{"compound": "Ga2STe2", "space_group": "No. 44", "system": "(100) facet, 6.2 Å thick", "method": "DFT (LDA)", "ionisation energy [eV]": 5.52}
{"compound": "Ge8S3Se3Te2", "space_group": "No. 8", "system": "2D sheet, 1L", "method": "hybrid DFT (HSE06)", "remark": "doubtful", "ionisation energy [eV]": 4.90}
{"compound": "BiFrPb", "space_group": "No. 44", "system": "(010) facet, 7.2 Å thick", "method": "DFT (r2SCAN)", "ionisation energy [eV]": 3.44}
{"compound": "Cs5AgBr4", "space_group": "I4/mmm", "system": "(110) surface, 3.6 Å film", "method": "PBEsol+D3", "ionisation energy [eV]": 3.28}
{"compound": "half-Heusler RuSbV", "space_group": "No. 216", "system": "(110) facet, 10.6 Å thick", "method": "HISS", "ionisation energy [eV]": 4.74}
{"compound": "FLaO3Se", "space_group": "No. 2", "system": "(100) facet, 9.2 Å thick", "method": "DFT (r2SCAN)", "ionisation energy [eV]": 7.21}
{"compound": "orthorhombic AlLuO3", "system": "(001) facet, 10.2 Å thick", "method": "hybrid DFT (HSE06)", "ionisation energy [eV]": 7.20}
{"compound": "LiO2Yb", "system": "film, in (001) orientation,, t ≈ 7 Å, outermost Yb atoms replaced with Er", "method": "DFT (PBEsol)", "remark": "4f levels left out", "ionisation energy [eV]": 3.51}
{"compound": "I6In2Zr", "space_group": "No. 148", "system": "2D sheet, 4 monolayers", "method": "DFT (r2SCAN)", "ionisation energy [eV]": 5.71}
{"compound": "hexagonal YH3O3", "space_group": "P63/m", "system": "(0001) surface, 8.7 Å film", "method": "TASK", "ionisation energy [eV]": 5.52}
{"compound": "O2Pb", "space_group": "No. 62", "system": "(100) facet, 4.1 Å thick", "method": "HSEsol+SOC", "ionisation energy [eV]": 8.04}
{"compound": "BrCsF2Sn", "space_group": "No. 8", "system": "(010) facet, 7.1 Å thick", "method": "HSE12s", "ionisation energy [eV]": 6.25}